[scalar-relativistic r2SCAN] O–Ar pair (neutral atoms, isolated), lowest unrestricted SCF solution located: ⟨S**2⟩ at r = 0.35 Å = 2.00, ⟨S**2⟩ at r = 0.4 Å = 0.00, ⟨S**2⟩ at r = 0.45 Å = 0.00, ⟨S**2⟩ at r = 0.5 Å = 0.00, ⟨S**2⟩ at r = 0.6 Å = 0.00, ⟨S**2⟩ at r = 0.7 Å = 0.00
[scalar-relativistic r2SCAN] an isolated pair of neutral Mn and Cd atoms, lowest electronic state found, spin-unrestricted: ⟨S**2⟩ at r = 1.3 Å = 8.76, ⟨S**2⟩ at r = 1.4 Å = 4.24, ⟨S**2⟩ at r = 1.5 Å = 9.13, ⟨S**2⟩ at r = 1.6 Å = 9.06, ⟨S**2⟩ at r = 1.8 Å = 9.02, ⟨S**2⟩ at r = 2 Å = 9.03
[scalar-relativistic r2SCAN] B–Mn pair (neutral atoms, isolated), lowest unrestricted SCF solution located: ⟨S**2⟩ at r = 0.8 Å = 2.01, ⟨S**2⟩ at r = 0.9 Å = 2.41, ⟨S**2⟩ at r = 1 Å = 2.18, ⟨S**2⟩ at r = 1.1 Å = 2.14, ⟨S**2⟩ at r = 1.2 Å = 2.20, ⟨S**2⟩ at r = 1.3 Å = 2.36
[scalar-relativistic r2SCAN] Sc–Rb pair (neutral atoms, isolated), lowest unrestricted SCF solution located: ⟨S**2⟩ at r = 0.6 Å = 0.00, ⟨S**2⟩ at r = 0.7 Å = 2.00, ⟨S**2⟩ at r = 0.8 Å = 2.01, ⟨S**2⟩ at r = 0.9 Å = 6.01, ⟨S**2⟩ at r = 1 Å = 6.03, ⟨S**2⟩ at r = 1.1 Å = 12
[scalar-relativistic r2SCAN] H–Cd pair (neutral atoms, isolated), lowest unrestricted SCF solution located: ⟨S**2⟩ at r = 0.25 Å = 0.76, ⟨S**2⟩ at r = 0.3 Å = 0.76, ⟨S**2⟩ at r = 0.35 Å = 0.76, ⟨S**2⟩ at r = 0.4 Å = 0.76, ⟨S**2⟩ at r = 0.45 Å = 0.76, ⟨S**2⟩ at r = 0.5 Å = 0.76
[scalar-relativistic r2SCAN] Mn–As pair (neutral atoms, isolated), lowest unrestricted SCF solution located: ⟨S**2⟩ at r = 0.6 Å = 0.00, ⟨S**2⟩ at r = 0.7 Å = 0.00, ⟨S**2⟩ at r = 0.8 Å = 2.00, ⟨S**2⟩ at r = 0.9 Å = 2.00, ⟨S**2⟩ at r = 1 Å = 2.01, ⟨S**2⟩ at r = 1.1 Å = 0.43
[scalar-relativistic r2SCAN] an isolated pair of neutral Br and Au atoms, lowest electronic state found, spin-unrestricted: ⟨S**2⟩ at r = 0.35 Å = 1.00, ⟨S**2⟩ at r = 0.4 Å = 2.00, ⟨S**2⟩ at r = 0.45 Å = 0.00, ⟨S**2⟩ at r = 0.5 Å = 0.00, ⟨S**2⟩ at r = 0.6 Å = 0.41, ⟨S**2⟩ at r = 0.7 Å = 0.42
[scalar-relativistic r2SCAN] Cl–Rh pair (neutral atoms, isolated), lowest unrestricted SCF solution located: ⟨S**2⟩ at r = 1.2 Å = 2.01, ⟨S**2⟩ at r = 1.3 Å = 2.01, ⟨S**2⟩ at r = 1.4 Å = 2.01, ⟨S**2⟩ at r = 1.5 Å = 2.01, ⟨S**2⟩ at r = 1.6 Å = 2.01, ⟨S**2⟩ at r = 1.8 Å = 2.01
[scalar-relativistic r2SCAN] P–W pair (neutral atoms, isolated), lowest unrestricted SCF solution located: ⟨S**2⟩ at r = 0.25 Å = 0.75, ⟨S**2⟩ at r = 0.3 Å = 0.75, ⟨S**2⟩ at r = 0.35 Å = 0.76, ⟨S**2⟩ at r = 0.4 Å = 0.76, ⟨S**2⟩ at r = 0.45 Å = 0.75, ⟨S**2⟩ at r = 0.5 Å = 0.75
[scalar-relativistic r2SCAN] Mn–Kr pair (neutral atoms, isolated), lowest unrestricted SCF solution located: ⟨S**2⟩ at r = 1.2 Å = 3.76, ⟨S**2⟩ at r = 1.3 Å = 3.76, ⟨S**2⟩ at r = 1.4 Å = 3.76, ⟨S**2⟩ at r = 1.5 Å = 3.77, ⟨S**2⟩ at r = 1.6 Å = 8.77, ⟨S**2⟩ at r = 1.8 Å = 8.79
[scalar-relativistic r2SCAN] an isolated pair of neutral Ar and Pb atoms, lowest electronic state found, spin-unrestricted: ⟨S**2⟩ at r = 2.2 Å = 2.01, ⟨S**2⟩ at r = 2.4 Å = 2.01, ⟨S**2⟩ at r = 2.6 Å = 2.01, ⟨S**2⟩ at r = 2.8 Å = 2.01, ⟨S**2⟩ at r = 3 Å = 2.00
[scalar-relativistic r2SCAN] Si–Re pair (neutral atoms, isolated), lowest unrestricted SCF solution located: ⟨S**2⟩ at r = 1.2 Å = 0.87, ⟨S**2⟩ at r = 1.3 Å = 3.77, ⟨S**2⟩ at r = 1.4 Å = 3.77, ⟨S**2⟩ at r = 1.5 Å = 3.78, ⟨S**2⟩ at r = 1.6 Å = 3.78, ⟨S**2⟩ at r = 1.8 Å = 3.79